{"compound": "α-cristobalite SiO2(101) with a single-silanol density of 4.9 nm⁻²", "system": "band of the antisymmetric deformation of CH3 bonded to C (mixed with the antisymmetric deformation of CH3 bonded to O; 2 modes per cell) at the reacting site after the step O-H* + Si(nPr)(OMe)3 → O-Si(nPr)(OMe)2* + MeOH, 1.6 nm² per periodic cell", "method": "r2SCAN+rVV10", "remark": "not checked against measurements; the product may have lower forms", "IR intensity per cell with the field normal to the surface [km/mol]": 12}